{"formula": "(100) monoclinic Al5CoNi2Rh2 surface", "sg": "C2/m, monoclinic", "case": "5.9 Å slab", "xc": "PW91", "work function [eV]": 3.98}
{"formula": "Y2Zr2O7", "sg": "Fd-3m", "case": "neutral Zr vacancy, 44-atom cell", "xc": "r2SCAN", "calculated widest gap near the Fermi level [eV]": 2.154, "calculated gap between filled and empty levels [eV]": 0.141}
{"formula": "Mg2H2O3", "sg": "P-3m1", "case": "sheet, 2 layers", "xc": "PBE0@PBE", "ionization potential [eV]": 5.53}
{"formula": "tetragonal KMgN2Sc", "sg": "P-4m2, tetragonal", "xc": "r2SCAN", "lattice constant a [Å]": 3.911, "lattice constant c [Å]": 6.252}
{"formula": "(010) orthorhombic Al2As3Ga surface", "sg": "Imm2, orthorhombic", "case": "6.0 Å slab", "xc": "HSE06@PBE", "calculated smallest direct gap [eV]": 1.370}
{"formula": "(11-20) rhombohedral BiF4Na surface", "sg": "R-3m, rhombohedral", "case": "8.2 Å slab", "xc": "PBEsol", "remark": "doubtful: it includes the strain energy of another functional's geometry", "surface energy [J/m2]": 0.24}
{"formula": "orthorhombic N5Sc4Y", "sg": "Immm, orthorhombic", "xc": "PET-MAD-S 1.6 (machine-learned potential)", "volume [Å³/atom]": 12.0}
{"formula": "monoclinic Al3As5Ga2InP", "sg": "Cm, monoclinic", "xc": "PBEsol", "formation energy [eV/atom]": -0.35}
{"formula": "alpha-cristobalite SiO2", "sg": "P41212", "case": "neutral Li interstitial, 24-atom cell, O-rich", "xc": "PBE", "formation energy [eV]": 1.49}
{"formula": "2H-S2W", "case": "+2.4% biaxial strain in the (0001) plane", "xc": "HSE06", "calculated widest gap near the Fermi level [eV]": 1.268, "calculated gap between filled and empty levels [eV]": 1.268, "expt.": "unstrained S2W (2H, P63/mmc): band gap 1.3 eV (indirect)"}
{"formula": "hexagonal PbSe2Ta", "sg": "P-6m2, hexagonal", "xc": "PBE", "formation energy [eV/atom]": -0.66}
{"formula": "Ru2Cu3Al5", "sg": "C2/m", "case": "(110) surface, 15.9 Å film", "xc": "BLYP", "density of states within about 0.2 eV of the Fermi level [states/eV per atom]": 0.397}
{"formula": "cubic O4Pd3Sr", "sg": "Pm-3n, cubic", "case": "neutral Sr-on-Pd antisite defect, 32-atom supercell, referenced to the pure elements", "xc": "r2SCAN", "formation energy [eV]": -2.92}
{"formula": "(110) B1 AlN surface", "case": "10.1 Å slab", "xc": "PBE", "surface energy [J/m2]": 3.11}
{"formula": "tetragonal BiKMn", "sg": "P4/nmm, tetragonal", "case": "neutral Bi-on-Mn antisite defect, 24-atom supercell, referenced to the pure elements", "xc": "r2SCAN", "formation energy [eV]": 1.60}
{"formula": "hexagonal HfMoPb2S4", "sg": "P-6m2, hexagonal", "case": "neutral Mo vacancy defect, 32-atom supercell, referenced to the pure elements", "xc": "PET-MAD-S 1.6 (machine-learned potential)", "formation energy [eV]": 2.94}
{"formula": "(100) tetragonal HfNi2Si2 surface", "sg": "I4/mmm, tetragonal", "case": "9.3 Å slab", "xc": "PBEsol", "mean distance to the nearest neighbour [Å]": 2.335, "distance between the film's outermost nuclei [Å]": 7.836, "shortest distance between two atoms [Å]": 2.202}
{"formula": "(010) orthorhombic HfSiTa surface", "sg": "Ima2, orthorhombic", "case": "12.6 Å slab", "xc": "rev-vdW-DF2", "density of states within about 0.2 eV of the Fermi level [states/eV per atom]": 0.804}
{"formula": "(11-20) trigonal BInP2 surface", "sg": "P3m1, trigonal", "case": "7.2 Å slab", "xc": "r2SCAN", "surface energy [J/m2]": 0.11}
{"formula": "(001) rutile-type IrO2 surface", "case": "8.0 Å slab", "xc": "MACE-MPA-0 (machine-learned potential)", "surface energy [J/m2]": 2.24}
{"formula": "monoclinic AlAs7Ga6", "sg": "Cm, monoclinic", "case": "neutral Ga vacancy defect (site 2 of 6), 42-atom supercell, referenced to the pure elements", "xc": "PBE", "remark": "doubtful: it includes the strain energy of another functional's geometry", "formation energy [eV]": 2.76}
{"formula": "(110) orthorhombic Au2Br3Cl3Cs2 surface", "sg": "Fmm2, orthorhombic", "case": "12.0 Å slab", "xc": "PBE", "remark": "doubtful: the k-mesh, or the interpolation on it, may be too coarse", "ionization potential [eV]": 6.36}
{"formula": "monoclinic As2GaIn4Sb3", "sg": "Cm, monoclinic", "xc": "PBEsol", "energy of mixing from In4GaSb5 and In4GaAs5 in the Imm2 structure [meV/atom]": 9.823}
{"formula": "hexagonal BiIn2", "sg": "P6_3/mmc, hexagonal", "case": "neutral In vacancy defect (11-fold site), 36-atom simulation cell", "xc": "r2SCAN+D4", "density of states within about 0.4 eV of the Fermi level [states/eV per atom]": 0.420}
{"formula": "rhombohedral InSSbTe2", "sg": "R3m, rhombohedral", "case": "two-dimensional structure, 1-layer slab", "xc": "r2SCAN+D3(BJ)", "calculated smallest direct gap [eV]": 1.132}
{"formula": "MnP", "case": "thin (100)-oriented layer, ~10 Å thick, outermost P replaced by Te", "xc": "PBEsol", "work function [eV]": 4.50}
{"formula": "TiWCu", "sg": "P3m1", "case": "neutral W-on-Ti antisite, 27-atom cell", "xc": "PBE", "mean outward shift of the defect site's first shell of neighbours [Å]": -0.005, "largest shift of a host atom [Å]": 0.047}
{"formula": "monoclinic Sb4SeTe5", "sg": "Cm, monoclinic", "case": "Sb-site Si (site 3 of 4), with 25% silicon", "xc": "r2SCAN", "lattice constant a [Å]": 21.35, "lattice constant b [Å]": 4.124, "lattice constant c [Å]": 7.233, "mean distance from the doped site to its 6 nearest neighbours [Å]": 2.945, "change in volume per atom [%]": -4.924}
{"formula": "CoAl6", "sg": "C2/m", "xc": "PBE", "bulk modulus [GPa]": 89}
{"formula": "pilsenite (Bi4Te3)", "case": "Te-site P (3-fold site), 1 in every 12 substituted", "xc": "PBE+D3(BJ)", "substitution energy [eV]": 0.87}
{"formula": "orthorhombic Al4CoNi3", "sg": "Fmmm, orthorhombic", "xc": "PBE", "lattice constant a [Å]": 5.747, "lattice constant b [Å]": 8.169, "lattice constant c [Å]": 16.36}
{"formula": "tetragonal MgSe2Sr", "sg": "P4/mmm, tetragonal", "xc": "PBEsol", "lowest optical phonon at the zone centre (negative if imaginary) [cm⁻¹]": -48.14}